Simulation summary

Calculations on VSn₄S₄Se₆ (space group P3m1) with r2SCAN+rVV10 yield a net moment of 0.07 μB/atom.
With r2SCAN meta-GGA, we obtain for MgCd2Zn2O5 (space group P1) (P1 order) (remark: doubtful) a hole mass (harmonic mean over directions) of 0.586 m_e.